| crystal | system | functional | remark | result |
|---|---|---|---|---|
| Ru(0001), with a quarter layer of O in hcp hollows (2×2) | Br atom (in Br3Ti; bonded to Ti) of reacted TiBr4 (split into Br3Ti (on O and Ru) and Br (on Ru)), coverage 0.99 per nm² | PBEsol ΔSCF on r2SCAN+rVV10 geometries | its lab check passed, but had no case like this; other products may be lower | Br 3d5/2 binding energy (referenced to the Fermi level, calibrated to one measured line) 68.30 eV |
| AlN(0001) with 0.75 ML OH and 0.25 ML H2O together capping every top Al atom | Br atom (no bond to the surface; accepting 3 H bonds from O) of reacted HBr (split into Br (with no bond to the surface) and H (on O)), coverage 1.00 per nm² | PBEsol ΔSCF on r2SCAN+rVV10 geometries | its lab check passed, but had no case like this; the slab has an unscreened polarization field; the surface is metastable, as it has a lower form; the slab's own field lowers the top's lines by roughly 0.55 eV against the substrate's; other products may be lower | EB(Br 3d5/2) (adsorbate-free surface E_vac = 0, calibrated to one experimental line) 72.84 eV |
| bare TiN(100) | Br atom (in Br3Si; bonded to Si, and to Ti of the surface; one of 2 alike) of reacted SiBr4 (split into Br3Si (on Ti) and Br (on Ti)), coverage 0.86 per nm² | RPBE ΔSCF on r2SCAN+rVV10 geometries | its lab check passed, but had no case like this; other products may be lower | Br 3d5/2 binding energy (referenced to the Fermi level, calibrated to one measured line) 69.86 eV |
| Ir(111) (clean surface) | Br atom (bonded to Si, and to Ir of the surface; one of 3 alike) of intact adsorbed SiBr4, coverage 0.98 per nm² | PBEsol ΔSCF on r2SCAN+rVV10 geometries | its lab check passed, but had no case like this; at best metastable, as a reacted form is lower | Br 3d5/2 binding energy (referenced to the Fermi level, calibrated to one measured line) 68.78 eV |